DFT results

Hf<sub>6</sub>MnCo<sub>9</sub>Si<sub>2</sub> [P-3m1]
functional: r2SCAN
rigidity modulus: 90 GPa
Young's modulus (Y): 232 GPa

scandium orthoniobate [I4<sub>1</sub>md]
functional: AFQMC on the volume (with the RPA's size correction)
AFQMC equilibrium volume: 11.80 A^3/atom
ΔV/V (AFQMC − DFT): -0.8 %
B<sub>0</sub> (AFQMC): 200 GPa

Fe<sub>3</sub>Co<sub>4</sub> [C2/m]
functional: r2SCAN
rigidity modulus: 115 GPa
Young's modulus (Y): 290 GPa

HgAs<sub>2</sub> [P-3m1]
functional: HSE06
calculated band gap: 0.4 eV

Tc2ZnSi3 [Amm2]
functional: a learned potential, quasi-harmonic to first order, on a structure that the potential relaxed and DFT didn't
average linear thermal expansion coefficient at 300 K (machine-learning potential): 7.3 ppm/°C
linear thermal expansivity α averaged over 300–1000 K with a machine-learned force field: 8.1 ppm/°C
average Grüneisen parameter at 300 K from a machine-learning potential: 1.71
MLIP-predicted isochoric thermal pressure coefficient at 300 K: 4.72 MPa/K
a-axis CTE at 300 K (MLIP): 6.4 ppm/°C
α<sub>b</sub> (300 K, MLIP): 6.7 ppm/°C

Mn<sub>2</sub>Au<sub>3</sub>Sb<sub>3</sub> [P4/mmm]
functional: r2SCAN+rVV10
density: 10.46 g/cm^3
energy above the convex hull of competing phases: 121 meV atom⁻¹
cohesion energy: 3.42 eV atom⁻¹
density of states at the Fermi level: 0.33 per eV per atom

SrY<sub>2</sub>NiO<sub>5</sub> [P4/mbm]
functional: r2SCAN+U
net magnetic moment μ: 0.0 Bohr magnetons per atom

Rh2FeSb [I4/mmm]
functional: r2SCAN
compression modulus: 197 GPa